the Si$_2$H$_6$ adsorption complex on clean Pd(111) (coverage 0.95 per nm², reacted: split into 2 × SiH (on Pd) and 4 × H (on Pd), 4 Si-H and 1 Si-Si bonds opened) was studied in r2SCAN+rVV10, where its min. d(Si–Pd), adsorbate Si to surface Pd equals 2.22 Å and its min. d(H–Pd), adsorbate H to surface Pd equals 1.76 Å.